Computed values

1. diamond cubic silicon (Fd-3m, #227), gold–oxygen complex (Au_{Si}–O_{i}), charge 0, spin 1/2, about Cs symmetry, nucleus: Si with 4 Si at 2.36 Å, 3.83 Å from the atom with the most spin, mean of 2 alike: r2SCAN on HSE06 geometries (remark: the isotropic part lacks core polarization) isotropic ²⁹Si hyperfine coupling a -26.2 MHz, axial ²⁹Si hyperfine coupling b (A∥ = a + 2b) -4.49 MHz